## tetragonal Zr3HfCN3 (P4mm, #99)
r2SCAN+SOC results
remark: doubtful: it includes the strain energy of another functional's geometry
formation energy per atom: -1.74 eV per atom

## hexagonal Nb3TaC2N2 (P-6m2, #187), (11-20) face, 6.0 Å film
optB88-vdW results
mean density of states in a window of roughly ±0.2 eV centred on E_F: 0.580 states/eV per atom

## orthorhombic Pt4HfScSi2 (Amm2, #38), Ge substituting for Si (next to 3 Hf and 6 Pt), 12.5% Ge
WC results
mean density of states in a window of roughly ±0.4 eV centred on E_F: 0.344 states/eV per atom

## tetragonal Al2GaIn2Sb5 (I-4m2, #119)
PBEsol results
atomic volume: 31.2 Å³/atom